Simulation summary

compound & space group & system & method & remark & result \\
\hline
HfTiSn$_2$S$_4$Se$_4$ & P1, triclinic & - & LDA & doubtful: it includes the strain energy of another functional's geometry & ΔE$_{mix}$ vs. Cm TiSnS$_2$Se$_2$ and Cm HfSnS$_2$Se$_2$ 2.328 meV atom⁻¹ \\
La$_2$Co$_3$Ge & R$\bar{3}$m, rhombohedral & - & HSE06 & - & N(E) within ~0.2 eV of E$_F$ 0.514 states/eV per atom \\
NaAgCdPbO$_4$ & I$\bar{4}$, tetragonal & - & LDA & - & E$_f$ -1.0 eV per atom \\
TiRhAs & F-43m & - & PBEsol & - & bulk modulus 173 GPa \\
ReFeCo & P3m1, trigonal & - & r²SCAN & doubtful & volume per atom 13 A^3/atom \\
LuAuSi & P63/mmc & on the lattice of LaAuSi & TM & - & calculated band gap 0.0 eV \\
Hf$_3$GeO$_8$ & I$\bar{4}$2m, tetragonal & - & HSE06 & - & calculated direct band gap 6.571 eV \\
Al$_5$P$_3$As$_2$ & I$\bar{4}$m2, tetragonal & - & PET-OMAD-S (machine-learned potential) & - & E$_f$ -0.5 eV per atom \\
CaPdCl$_5$ & C2/c, monoclinic & - & PBEsol & - & E$_f$ -1.3 eV per atom \\
BeHg$_2$STe$_2$ & P3m1, trigonal & - & PET-OMat-S (machine-learned potential) & - & E$_f$ -0.1 eV per atom \\
PbZn3S2Te2 & R3m & - & PET-OMat-S (machine-learned potential) & - & E$_f$ -0.5 eV per atom \\
GaAlAsSb & Pmc2$_1$, orthorhombic & - & ωB97X & - & calculated direct band gap 5.198 eV \\